{"formula": "Cu2ZnHg3B2Se8", "sg": "C2", "xc": "DFT-r2SCAN", "volumetric mass density [g/cc]": 6.914, "average distance from each atom to its closest neighbor [Å]": 2.257, "unit-cell parameter a [Å]": 8.095, "unit cell dimension b [Å]": 10.61, "cell parameter along the c axis [Å]": 8.099, "lattice parameter β (conventional cell) [degrees]": 90.04}
{"formula": "Ti3NbSi2", "sg": "Fmm2", "xc": "DFT-r2SCAN", "volumetric mass density [g/cc]": 5.184, "average distance from each atom to its closest neighbor [Å]": 2.581, "unit-cell parameter a [Å]": 4.975, "unit cell dimension b [Å]": 8.666, "cell parameter along the c axis [Å]": 8.697, "average distance between Ti and its 15 nearest neighbours [Å]": 2.990}
{"formula": "BaAu2SnSe2S2", "sg": "C2", "xc": "DFT-HSE06", "volumetric mass density [g/cc]": 6.257, "average distance from each atom to its closest neighbor [Å]": 2.497, "unit-cell parameter a [Å]": 10.71, "unit cell dimension b [Å]": 8.311, "cell parameter along the c axis [Å]": 6.669, "lattice parameter β (conventional cell) [degrees]": 128.7}
{"formula": "La3CePt16In4", "sg": "P-43m", "xc": "DFT-r2SCAN", "volumetric mass density [g/cc]": 15.17, "average distance from each atom to its closest neighbor [Å]": 2.838, "unit-cell parameter a [Å]": 7.680, "average distance between Ce and its 16 nearest neighbours [Å]": 3.191, "average distance between La and its 16 nearest neighbours [Å]": 3.230}
{"formula": "CdHg4Se3STe", "sg": "C2221", "xc": "DFT-r2SCAN", "volumetric mass density [g/cc]": 7.309, "average distance from each atom to its closest neighbor [Å]": 2.637, "unit-cell parameter a [Å]": 6.222, "unit cell dimension b [Å]": 30.79, "cell parameter along the c axis [Å]": 6.222, "average distance between Se and its 4 nearest neighbours [Å]": 2.680}
{"formula": "CdHgS2", "sg": "Cmmm", "xc": "DFT-r2SCAN", "volumetric mass density [g/cc]": 5.775, "average distance from each atom to its closest neighbor [Å]": 2.520, "unit-cell parameter a [Å]": 10.06, "unit cell dimension b [Å]": 10.22, "cell parameter along the c axis [Å]": 4.218, "average distance between Hg and its 4 nearest neighbours [Å]": 2.576}
{"formula": "Ge2SeO3", "sg": "P21", "xc": "DFT-HSE06", "volumetric mass density [g/cc]": 3.993, "average distance from each atom to its closest neighbor [Å]": 1.839, "unit-cell parameter a [Å]": 5.155, "unit cell dimension b [Å]": 7.443, "cell parameter along the c axis [Å]": 5.901, "lattice parameter β (conventional cell) [degrees]": 90.91}
{"formula": "La6Ga2BC", "sg": "Cm", "xc": "DFT-r2SCAN", "volumetric mass density [g/cc]": 6.036, "average distance from each atom to its closest neighbor [Å]": 2.674, "unit-cell parameter a [Å]": 15.72, "unit cell dimension b [Å]": 3.913, "cell parameter along the c axis [Å]": 8.929, "lattice parameter β (conventional cell) [degrees]": 93.84}